1. Cu2MnSnO4 (#10): DFT-HSE06 theoretical band gap 1.60 eV